crystal; space group; system; functional; remark; result
free pair of neutral carbon and indium atoms; -; zero of energy at infinitely separated atoms, lowest electronic state obtained; scalar-relativistic r2SCAN; not checked against measurements; "V(r = 1.6 Å) 1.041 eV; V(r = 1.8 Å) -1.757 eV; V(r = 2 Å) -2.853 eV"
aqueous equilibrium [CdCl3(H2O)3]⁻ + Cl⁻ ⇌ [CdCl4]²⁻ + 3 H2O; -; -; ωB97M-V/SMD//B3LYP-D4 with 12 explicit outer waters; "this method missed its lab check; the method's mean absolute error on like measurements is 1.8 log units"; "lg K for complex formation at 25 °C -1.9; standard Gibbs free energy of reaction at 25 °C 10.7 kJ mol⁻¹"
hydrogen-terminated silicon (100)-(2×1) with singly capped dimer atoms, modified by adding 3.4 × 10¹⁴ cm⁻² of HCl; -; recoil ejection of SiCl3 from the surface, SiCl₃ group with 1 Si–Si back-bond and its Si at 1.19 Å below the outermost atom, launched as a whole along the outward normal, 1.18 nm² surface cell, T = 0 K; DFT-r2SCAN; Bader's method divides the host's own bonds unreliably; "initial Bader charge of the Si recoil atom 1.88 e; average QTAIM charge of the Si atoms directly bonded to it before the impulse 0.82 e"
oxygen vacancy occupied by one hydrogen atom in amorphous InGaZnO₄ (quench rate 3 K/ps); -; In–H–Zn bridge in charge state 0, In–H 1.81 Å, H–Zn 1.81 Å, min. H···O separation 2.63 Å; DFT-r2SCAN; a learned potential made the glass; QTAIM charge of H -0.41 e
CH₃C(CH₂)NH₂ on Ni-terminated delta-Ni₂Si(100) (axes b < a < c); -; -; rev-vdW-DF2; this method missed its lab check; "adsorption energy E_ads (negative = bound) -1.89 eV; reaction energy to form it from the gases CH₄, NH₃ and H₂ 1.35 eV"
Hf4CuSi4; C2/m; r2SCAN structure, axes b < c < a; DFT-r2SCAN; -; ⟨v_F⟩ 4.91 ×10⁵ m/s
Ge(100)-(2×1), with one H on each dimer atom; -; "band of the rock of CH3 bonded to Si (mixed with the antisymmetric Si-C stretch of CH3 bonded to Si; the 2nd highest in wavenumber of 3 such; 2 modes per cell) at the reacting site after the step Ge-H* + SiMe3(NMe2) → Ge-SiMe3* + HNMe2, 1.3 nm² cell"; DFT-PBEsol; the product may have lower forms; intensity-weighted band center in the harmonic approximation 725 cm⁻¹
amorphous HfO₂ with 6.7 OH groups/nm²; -; "O atom (bonded to H and C; donating an H bond to O) of intact adsorbed HCOOH, coverage = 0.84/nm2"; HSE06 ΔSCF on r2SCAN+rVV10 geometries; "not checked against measurements; one small patch, and a learned potential made the glass; at best metastable, as a reacted form is lower"; BE(O 1s) − BE(O 1s of O bonded to H and C in gaseous HCOOH) -2.42 eV
beta-Si₃N₄; P6₃/m; Si-H pair (Si_N–Hᵢ), charge -1, spin 1/2, on the N site with 3 Si at a mean 1.74 Å, about C1 symmetry, nucleus: Si with 3 N at 1.77 to 1.78 Å and 1 Si at 2.22 Å, 2.22 Å from the atom with the most spin; DFT-HSE06; this charge is never the stable one; "∫(ρ↑ − ρ↓) dV over the atom's Voronoi cell 0.205 electrons; local s-channel spin population (PAW-sphere projection) 0.041 electrons; p-orbital spin population in the atom's PAW sphere 0.046 electrons; d contribution to the site's PAW-sphere spin magnetisation 0.009 electrons"
amorphous indium gallium zinc oxide with an atomic ratio of In:Ga:Zn = 1:1:2; -; "Ga atom (with a share of the trapped electrons; neighbours O at 1.85, 1.90 and 1.93 Å; nearest metal Ga at 2.47 Å; 1.4 Å from the defect) at an O vacancy (charge 0; the missing O was bonded to 2 Ga and 1 Zn; nearest metals Ga at 1.4 Å, Ga at 1.4 Å, Zn at 2.1 Å, In at 3.1 Å and Zn at 3.2 Å)"; r2SCAN ΔSCF; "not checked against measurements; a learned potential made the glass"; XPS chemical shift ΔE_b of the Ga 2p level relative to its mean in the defect-free film -0.45 eV
the reaction Ru(CH2CHCHCH2)(PhEt)* + O* → Ru(CH2CHCHCH)(PhEt)* + OH* on Ru(0001); -; PhEt: ethylbenzene; RPBE//rev-vdW-DF2; -; activation energy relative to the separately adsorbed reactants 1.88 eV
gas-phase reaction MoCl5 + SiH4 → MoHCl4 + SiH3Cl; -; -; ωB97M(2)//PBE0-D3(BJ); not checked against measurements; enthalpy of reaction at 298 K -17.8 kJ mol⁻¹
α-quartz SiO2; P3221; Pd on Si's site, net spin 2 μB at charge 0 and 1 μB at charge -1, in a metastable form at charge 0; DFT-HSE06; a lower state was found; "configuration coordinate displacement ΔQ for the 0/-1 transition 4.01 amu^½ Å; peak atomic displacement for the 0/-1 charge-state pair 0.32 angstrom"
gas-phase dissociation MoOCl(OtBu) → MoO(OtBu) + Cl; -; -; PBE0-D3(BJ)//ωB97X-D3(BJ); not checked against measurements; BDE(0 K) 4.32 eV
gaseous SiMe2(OtBu)⁻; -; singlet, anion of: (tert-butoxo)dimethylsilicon; ωB97X-D3(BJ); -; zero point energy (ZPE) 5.396 eV
second transition state in the aqueous oxidation of the Si-Si bond of SiH2(OH)-SiH3 (a cluster model of silicon) by H2O2; -; "3 further explicit waters, etchant at 1 mol/L, multistep oxidation; at this point: 2 H transfers"; B3LYP-D4/C-PCM; -; "r(Si–Si_leaving) 2.355 angstrom; imag. freq. (abs. value) 448 cm⁻¹"
regular Si-Si bond with added F near the interface of nitrided SiO2 on Si(001); -; Si side of interface 1, d = 1.2 Å; HISS; "one site in one model; a metastable level in HSE06; the defect moves or rebonds away from this site; the same calculation in HSE06 missed its lab check"; "E_t − E_v (+1/0), Si 1.07 eV; E_t − E_v (0/-1), Si 1.24 eV"
aqueous cleavage of the Zn-O bond of Zn(OH)(H2O)2-OZn(OH)(H2O)2 (a cluster model of an oxide of In, Ga, Zn or Sn, such as IGZO or ITO) by acid hydrolysis with H3O⁺; -; 3 additional explicit water molecules, 1 M etchant, hydrolysis; LC-ωPBE-D3(BJ)/SMD//B3LYP-D4; "this method missed its lab check; includes the metal's uptake of water; the metal may hold too few waters; forms with a further bridge, which can be much lower, were left out"; "ΔG‡ (Zn–O cleavage, 25 °C, vs. separated reactants) -15.0 kJ mol⁻¹; Gibbs free energy of the product complex relative to the separated reactants at 25 °C -40.3 kJ mol⁻¹"
the reaction SiCl4* → SiCl3* + Cl* on Si-terminated tetragonal WSi2(112); -; -; RPBE//rev-vdW-DF2; not checked against measurements; reaction energy relative to isolated adsorbed species, without coadsorbate interactions -1.43 eV
wurtzite AlN; P63mc; Sb on Al's site, charge +2, no free-carrier scattering, 1e20 defects/cm³; HSE06 (partly with r2SCAN force constants) + T-matrix and Boltzmann transport; "the same calculation in r2SCAN missed its lab check on dopants that give free carriers; the defect's scattering is probably a little low"; "in-plane (⊥ c) lattice thermal conductivity at 300 K 127 W/m-K; κ_L ∥ c at 300 K 127 W/m-K"
V-term. C40-VSi₂(101̄0), clean flat surface; -; terminated with the top layer 0.64 Å above the next ((Si)) layer, (1×1) surface cell; r2SCAN + Boltzmann transport; this method missed its lab check on pure metals; "non-specularity 1 − p of electron scattering (0 if specular) 0.424; dρ/d(1/t) per surface in the thick-film limit, averaged over transport directions 12.13 μΩ cm nm; thickness-normalised excess resistivity Δρ·d for one surface of a thick film, current in the [12̄10] direction 14.64 μΩ cm nm; thickness-normalised excess resistivity Δρ·d for one surface of a thick film, current in the [0001] direction 9.62 μΩ cm nm; non-specularity 1 − p of electron scattering, unrelaxed geometry (0 if specular) 0.420; (ρ_film − ρ_0)·t/2 for a thick film with two identical, totally diffuse surfaces 28.61 μΩ cm nm"
bare InAs(110) surface; -; reaction Sn (adatom) + In (top layer) → Sn (top layer) + In (adatom) (an adatom's exchange into the top layer), 1.57 nm² surface cell; RPBE//r2SCAN+rVV10; not checked against measurements; "activation barrier 0.82 eV; E_a,rev 1.46 eV"
Ge3≡Ge• dangling bond near the GeO₂/Ge(001) interface; -; 1.5 Å into the Ge from interface 2, total charge 0, reaction: Ge• + HF → Ge-F + H; LC-ωPBE; "one path at one site in one model; the released atom ends up bonded, not free; the reactants have a lower arrangement; not checked against measurements"; total-energy change from initial to final state 0.37 eV
the aqueous cleavage of the Ga-N bond of GaCl2(H2O)-NH2 (a cluster model of GaN) by HF; -; 3 further explicit waters, etchant at 1 mol/L, a path on which the metal first binds the new group; ωB97M-V/C-PCM//B3LYP-D4; "this method missed its lab check; the metal has fewer neighbors than in many solids, so may react far more easily than its film; the metal may hold too few waters; ωB97M-V's barriers on metals are below measured ones"; "ΔG‡ at 25 °C (maximum rise in G from the reactants or any prior minimum) 48.5 kJ mol⁻¹; log10 k (Eyring, per bond, k in s⁻¹, 25 °C, 1 M etchant) 4.3"